1. ZrSi₂ [Cmcm], P at a vacancy trap on the Si sublattice, energetically most favorable Si site, P adjacent to 2 Si and 6 Zr, including the cost of creating the vacancy, relative to gas-phase P2 and elemental Si: r2SCAN+rVV10 on rescaled r2SCAN geometries (remark: not checked against measurements) solution energy (without zero-point energy) -1.22 eV, solution energy (with zero-point energy from r2SCAN) -1.19 eV
2. 4-layer stack of GaSe in AbbA CaaC AccA CbbC stacking, bottom-up stacking notation, uppercase anions: DFT-LDA (remark: not checked against measurements) computed band gap 1.21 eV
3. B/Mo(100), 1.3 B atoms per nm², energetically preferred site: rev-vdW-DF2 (remark: this method missed its lab check on pure metals) adsorption energy (B taken from gaseous BH3 minus 3/2 H2, negative if exothermic) -2.32 eV
4. rupture of the Zr–N bond of ZrF₃-NH₂ (a molecular model of the oxidised surface of zirconium nitride) by the HF₂⁻ anion in water, with 3 extra explicit water molecules and 1 M etchant, route where the new group first attaches to the metal: DLPNO-CCSD(T)/CBS//B3LYP-D4 plus ωB97M-V/SMD solvation (remark: this method missed its lab check; the metal has fewer neighbors than in many solids, so may react far more easily than its film; the metal may hold too few waters; ωB97M-V's barriers on metals are below measured ones) Gibbs energy barrier at 25 °C (largest rise from the reactants or any minimum reached first) 48.6 kJ/mol, log10 of the Eyring rate per bond in s⁻¹ (25 °C, 1 mol/L of etchant) 4.3
5. diffusion of Al along the boundary of a Σ7 (321)[-111] symmetric tilt bicrystal of fcc Rh: r2SCAN meta-GGA (remark: this method missed its lab check) activation energy including any defect formation (along [-111]) 1.90 eV, activation energy including any defect formation (along [1-45]) 1.90 eV, activation energy in the easiest direction minus the bulk's -1.57 eV, activation energy in the easiest direction minus the bulk's, plus the segregation energy -1.68 eV
6. the third intermediate in the aqueous cleavage of the Ge-O bond of Ge(OH)3-OH by H2O2 (keeping its O-O bond), 3 further explicit waters, etchant at 1 mol/L, associative path; at this point: adduct: B3LYP-D4/C-PCM Ge-O distance (bond to the leaving group) 2.043 Å
7. amorphous In-Ga mixed oxide with a molar In-to-Ga ratio of 1:5, O atom (bonded to 1 In and 2 Ga at 1.84 to 2.17 Å), quenched, defect-free, sample ID 3: LAK on r2SCAN geometries (remark: such values missed their lab check; a learned potential made the glass) quadrupole coupling C_Q of ¹⁷O 5.13 MHz
8. alpha-Al₂O₃ [R-3c], W at an interstitial site (Wᵢ), spin state with total moment 0 μB for defect charge +6 and 1 μB for defect charge +5, metastable form of the defect at charge +5: HSE06 hybrid DFT (remark: the same atoms are lower as another defect; one charge is never the lowest (negative U); an unsure charge correction; such barriers missed their lab check, and real ones can be far lower) classical capture barrier from the configuration-coordinate curves (hole capture at charge +5) 0.19 eV, Marcus capture barrier (hole capture at charge +5) 0.19 eV